Simulation summary

ordered Ge0.6Si0.4 in Imma; PBEsol; E_f 0.0 eV/atom
ordered Hg0.75Cd0.25Se0.5Te0.5 in R3m; PBEsol; E_f -0.2 eV/atom